Computed values

- Mo₃P₄V (space group Pmm2), uniaxial [001] strain of +3%: DFT-PBEsol DOS within ~0.2 eV of EF 0.574 states/eV per atom
- Al₄CuPt (space group P4/mmm), at p = 6 GPa: rev-vdW-DF2 DOS within ~0.2 eV of EF 0.339 states/eV per atom
- Ti3PtAl4 (space group Pm): DFT (LDA) DOS within ~0.2 eV of EF 0.681 states/eV per atom
- delafossite PdCoO2 (space group R-3m): PW91 (remark: doubtful) DOS within ~0.2 eV of EF 0.186 states/eV per atom
- O₄TiW (space group Cmmm), ε_biax = -1.5% in the (001) plane: revPBE DOS within ~0.2 eV of EF 0.670 states/eV per atom, E_strain 6.187 meV/atom, mean in-plane stress (negative in compression) -5.611 GPa
- HfWCoSi2 (space group I-4m2): r²SCAN+rVV10 DOS within ~0.2 eV of EF 0.590 states/eV per atom, DOS spin polarization near EF -20.61 %, largest local magnetic moment (spin contribution) 1.427 Bohr magnetons
- Mo₂ScV (space group P2/m), ε_biax = -1.5% in the (010) plane: revPBE DOS within ~0.2 eV of EF 1.101 states/eV per atom, average Fermi velocity 3.535 10⁵ m/s, E_strain 4.430 meV/atom, mean in-plane stress (negative in compression) -2.636 GPa
- YZn (space group Pm3̄m), in the unit cell of LaZn: DFT (LDA) DOS within ~0.2 eV of EF 1.158 states/eV per atom, average Fermi velocity 3.047 10⁵ m/s
- B2 AuZn (space group Pm-3m): LDA (VWN) DOS within ~0.2 eV of EF 0.233 states/eV per atom, average Fermi velocity 15.28 10⁵ m/s
- C₃Ge₂Si₄Zr (space group R3m), at p = 3 GPa: GFN1-xTB (tight binding) (remark: doubtful: this method may have relaxed the cell to another structure than the given one) DOS within ~0.2 eV of EF 0.446 states/eV per atom
- GaSbSe₂Te (space group Cm): PBE+D3(BJ) DOS within ~0.2 eV of EF 0.324 states/eV per atom
- AgO₂Sc (space group P4/mmm): optB86b-vdW (remark: doubtful) DOS within ~0.2 eV of EF 0.401 states/eV per atom
- La₂PtSi₆ (space group Amm2), ε_biax = -2.4% in the (001) plane: DFT-PBE DOS within ~0.2 eV of EF 0.344 states/eV per atom
- HfPtTe₄ (space group P2/m), at p = 2 GPa: optB88-vdW DOS within ~0.2 eV of EF 0.391 states/eV per atom
- Zr4Al2CN (space group P-3m1), -3% uniaxial strain along [11-20]: DFT-PBEsol DOS within ~0.2 eV of EF 0.370 states/eV per atom, E_strain 11.72 meV/atom, applied uniaxial stress (σ > 0 for tension) -7.459 GPa
- HfN₃NbTi (space group P3m1): PBE+SOC DOS within ~0.2 eV of EF 0.392 states/eV per atom
- Fe₂ReSi₂Y (space group Cmmm), in the unit cell of YReRu₂Si₂: SCAN DOS within ~0.2 eV of EF 0.715 states/eV per atom, DOS spin polarization near EF -19.21 %, largest local magnetic moment (spin contribution) 2.495 Bohr magnetons
- CuPt-ordered AsGa₂Sb (space group R3m), uniaxial [11̄00] strain of -3%: DFT-PBE DOS within ~0.2 eV of EF 0.032 states/eV per atom, E_strain 6.503 meV/atom, applied uniaxial stress (σ > 0 for tension) -2.496 GPa
- HgB2CSn (space group Pmn21): DFT-r2SCAN DOS within ~0.2 eV of EF 0.240 states/eV per atom
- α-ThSi2-type Si₂Sr: rSCAN DOS within ~0.2 eV of EF 0.269 states/eV per atom
- Al₂FeMnSn₂ (space group P4̄m2), ε_biax = -3.6% in the (001) plane: DFT-PBEsol DOS within ~0.2 eV of EF 0.633 states/eV per atom, DOS spin polarization near EF -42.78 %, largest local magnetic moment (spin contribution) 1.991 Bohr magnetons, E_strain 33.69 meV/atom, mean in-plane stress (negative in compression) -9.658 GPa
- CoRu₂ (space group P3̄m1): DFT-PBE DOS within ~0.2 eV of EF 1.478 states/eV per atom, average Fermi velocity 3.728 10⁵ m/s, DOS spin polarization near EF -4.64 %, largest local magnetic moment (spin contribution) 1.266 Bohr magnetons, orientationally averaged unscreened plasma frequency 7.813 eV, intraband plasma energy for polarisation parallel to the basal plane 8.293 eV
- Se₄SnTi, two-dimensional crystal, isotropic in-plane strain of -0.75%: DFT-PBEsol DOS within ~0.2 eV of EF 0.216 states/eV per atom
- SrZn₅ (space group P6/mmm): DFT-r2SCAN DOS within ~0.2 eV of EF 0.344 states/eV per atom